Simulation summary

IrPtRh2 (space group I-4m2)
functional: PBEsol
remark: doubtful
ρλ along the c-axis: 4.879 10⁻¹⁶ Ω m²

Al3CoTa2 (space group R-3m), external pressure of 10 GPa
functional: r2SCAN
ρλ along the c-axis: 12.07 10⁻¹⁶ Ω m²

InPd2 (space group R3m)
functional: r2SCAN
ρλ along the c-axis: 12.11 10⁻¹⁶ Ω m²

CoSe (space group P63/mmc)
functional: r2SCAN
ρλ along the c-axis: 6.070 10⁻¹⁶ Ω m²